Calculated properties

Task: estimate the DFT-r2SCAN result for the (010) surface of Ga7AlO12 [P-1] (ending in O over Ga, O and Ga, from the bulk band edges).
Answer: electron affinity 4.62 eV

Task: estimate the DFT-HSE06 result for rhombohedral Ba₂SeS(10-17) surface [R-3m] (outermost layer a half layer of S, subsurface Ba, from the bulk band edges).
Answer: electron affinity 2.19 eV

Q: What does DFT-HSE06 give for chalcopyrite CuBSe₂(102) surface (outermost layer Se, subsurface Cu₂B₂Se₂, from the bulk band edges)?
A: The electron affinity is 3.13 eV.

Q: What does DFT-r2SCAN give for monoclinic Ca₃Ge₂As₄(100) surface [P2₁/c] (outermost layer Ca (out of CaGe), subsurface a half layer of As, As, Ge (out of CaGe) and 2 Ca, from the bulk band edges)?
A: The electron affinity is 2.39 eV.

Task: estimate the DFT-HSE06 result for tetragonal BiAuOTe(102) surface [P4/nmm] (outermost layer AuO, subsurface Te, from the bulk band edges).
Answer: electron affinity 4.21 eV

Q: What does DFT-HSE06 give for orthorhombic SrCaTi₂O₆(210) surface [Pmc2₁] (outermost layer O, subsurface O and O, from the bulk band edges)?
A: The electron affinity is 3.63 eV.

Task: estimate the DFT-r2SCAN result for the (110) surface of Sr3Cu2O5 [Immm] (ending in half a plane of O over Sr3Cu2O3, from the bulk band edges).
Answer: electron affinity 3.56 eV

Q: What does DFT-r2SCAN give for orthorhombic YAgHfS₄(001) surface [Imma] (outermost layer Hf₂S₄, subsurface Ag, from the bulk band edges)?
A: The electron affinity is 4.82 eV.

Q: What does DFT-HSE06 give for monoclinic BaVAs₂O₈(100) surface [P2₁/c] (outermost layer O, subsurface O, O and BaAs, from the bulk band edges)?
A: The electron affinity is 4.00 eV.

Q: What does r2SCAN+rVV10 give for orthorhombic Ca₂ScGaTe₅(100) surface [Cmc2₁] (outermost layer Ca₂ScGaTe₅, subsurface Ca₂ScGaTe₅, from the bulk band edges)?
A: The electron affinity is 4.03 eV.

Task: estimate the DFT-r2SCAN result for hexagonal La₃AlTiS₇(10-11) surface [P6₃] (outermost layer a half layer of S, subsurface S, from the bulk band edges).
Answer: electron affinity 4.11 eV

Task: estimate the DFT-HSE06 result for the (001) surface of Mg5SeS4 [I4/mmm] (ending in MgSe over MgS, from the bulk band edges).
Answer: electron affinity 2.63 eV

Task: estimate the DFT-HSE06 result for the (110) surface of InGa2AlO6 [C2/c] (ending in O over In, from the bulk band edges).
Answer: electron affinity 4.05 eV

Task: estimate the DFT-HSE06 result for triclinic C₄H₁₄Br₄N₂Pb(001) surface [P-1] (outermost layer 2 H, subsurface 2 H and N, from the bulk band edges).
Answer: electron affinity 2.29 eV

Q: What does DFT-HSE06 give for double perovskite Sr₂NdSbO₆(001) surface (outermost layer 2 O, subsurface NdSb, from the bulk band edges) (remark: 4f levels left out)?
A: The electron affinity is 0.79 eV.

Task: estimate the DFT-r2SCAN result for orthorhombic CaSi₂B₂O₈(001) surface [Pnma] (outermost layer CaB₂O₃, subsurface 2 O, from the bulk band edges).
Answer: electron affinity 1.14 eV

Q: What does DFT-HSE06 give for triclinic Sr₅Mo₂N₇(111) surface [P-1] (outermost layer Sr, subsurface Sr and N, from the bulk band edges) (remark: The ionisation energy lies outside the usual range, so it may be wrong)?
A: The electron affinity is -0.12 eV.

Q: What does DFT-HSE06 give for the (100) face of orthorhombic strontium dialuminate (SrAl₄O₇) [Pmn2₁] (outermost layer Al, subsurface 2 O, from the bulk band edges)?
A: The electron affinity is 2.16 eV.

Q: What does DFT-HSE06 give for the (100) face of orthorhombic sodium yttrium borohydride (NaY(BH₄)₄) [C222₁] (outermost layer a half layer of H, subsurface 2 H (out of B₂H₂), 2 B (out of B₂H₂), 2 H, a half layer of H and 2 H, from the bulk band edges)?
A: The electron affinity is 2.73 eV.

Task: estimate the r2SCAN+rVV10 result for monoclinic Cu₂MgSiTe₃S(11-1) surface [Cm] (outermost layer a half layer of Mg, subsurface S, from the bulk band edges).
Answer: electron affinity 4.31 eV

Task: estimate the r2SCAN+rVV10 result for the (110) surface of Ba3AsN [C2/m] (ending in BaAs over 2 Ba, from the bulk band edges).
Answer: electron affinity 1.72 eV

Q: What does DFT-HSE06 give for rhombohedral InGaAsP(11-20) surface [R3m] (outermost layer InGaAsP, subsurface InGaAsP, from the bulk band edges)?
A: The electron affinity is 4.32 eV.

Task: estimate the r2SCAN+rVV10 result for the (10-110) surface of GeAs2Te4 [R-3m] (ending in Te over As, from the bulk band edges).
Answer: electron affinity 4.29 eV

Task: estimate the DFT-HSE06 result for orthorhombic Mg₃HgSe₄(110) surface [Pmn2₁] (outermost layer HgSe, subsurface MgSe, from the bulk band edges).
Answer: electron affinity 4.08 eV